a collision-limit estimate on CCSD(T)//PBE0-D3(BJ) gives the gas-phase reaction SnMe3Ph → SnMe3 + Ph (remark: not checked against measurements) a log₁₀ of the upper-bound high-pressure-limit rate coefficient in s⁻¹ at 200 °C of -18.5, a log₁₀ of the upper-bound high-pressure-limit rate coefficient in s⁻¹ at 300 °C of -12.0 and a log₁₀ of the upper-bound high-pressure-limit rate coefficient in s⁻¹ at 400 °C of -7.4.

r²SCAN on r²SCAN+rVV10 geometries predicts that Hf_Al at the 180° domain wall parallel to (10-10) in hexagonal wurtzite AlN (IDB*-type inversion domain wall (zigzag), defect in the +1 charge state, areal defect density 1/93 Å⁻²) (remark: not checked against measurements; uncorrected for its images' field, which can attract the wall) has a defect binding energy at the domain wall, where positive values favor binding of 0.023 eV and a magnitude of ΔE between the domains on either side of the wall of 0.000 eV.

r2SCAN gives an O atom (bonded to 1 Ga and 3 Zn; 3.52 Å from the defect) at interstitial H (charge +1; as a hydroxyl; nearest metals Zn at 2.5 Å, Zn at 2.5 Å, In at 2.6 Å, Zn at 2.7 Å and In at 2.7 Å) in amorphous In-Ga-Zn oxide (In:Ga:Zn = 1:1:4) (remark: not checked against measurements; a learned potential made the glass; includes a lasting rearrangement of the glass; without the cell's charged background, about 0.2 eV higher per unit of positive charge; with the core hole its sign may differ) an O 1s XPS binding energy shift (initial-state approximation) referenced to the mean of all O sites in the defect-free film of -0.03 eV and an initial-state O 1s core-level shift (CLS) from the same atom's binding energy in the pristine structure of -0.04 eV.

r2SCAN gives a calcium substitutional on zirconium in monoclinic ZrO2 (N↑ − N↓ equivalent to 0 μB at q = 0 and 1 μB at q = -1) (remark: one charge is never the lowest (negative U); this method missed its lab check) an acceptor level (0/-1) above E_v of 0.73 eV and an acceptor level (0/-1) below E_c of 3.42 eV.

ωB97M-V//ωB97X-D3(BJ) predicts that gaseous ReO2Cl (name: chlorodioxorhenium) has a Re 5d weight in the excess-electron MO of the relaxed anion of 69 %, an O 2p weight in the excess-electron MO of the relaxed anion of 16 %, a Cl 3p weight in the excess-electron MO of the relaxed anion of 9 % and a root-mean-square orbital radius r_rms of the excess electron (relaxed anion) of 1.5 Å.

DD-r²SCAN gives Re on Si's site in β-Si3N4 (space group P63/m) (net spin 1 μB at charge +2 and 2 μB at charge +1) (remark: such barriers missed their lab check, and real ones can be far lower) a classical activation energy for hole capture at charge +1, from the CC diagram of 0.04 eV and a Marcus activation energy for hole capture by the defect in charge state +1 of 0.03 eV.

HSE06 on r²SCAN geometries predicts that the 36 Ga atoms in a-In–Ga–Zn–O with cation ratio In:Ga:Zn = 1:3:2 (quenched sample no. 7, free of defects) (remark: such values missed their lab check; a learned potential made the glass) has an overall mean magnitude of the ⁷¹Ga NMR quadrupolar coupling C_Q of 14.9 MHz, a mean absolute value of C_Q (eQV_zz/h) for ⁷¹Ga in the 28 GaO4 units of 15.1 MHz and a mean absolute value of C_Q (eQV_zz/h) for ⁷¹Ga in the 8 GaO5 units of 14.2 MHz.

r²SCAN molecular dynamics predicts that the recoil ejection of O from the surface of α-quartz SiO2(0001) with 9.7 geminal silanols per nm² (T = 0 K, cell area A = 1.44 nm², E_recoil = 12.93 eV, outward and ⊥ surface, O bound to 2 substrate Si atoms, height −1.51 Å relative to the topmost atom, single trajectory) has a potential energy change at 58.15 fs of 10.77 eV, a potential energy change at 74.65 fs of 10.14 eV and a potential energy change at 92.65 fs of 10.70 eV.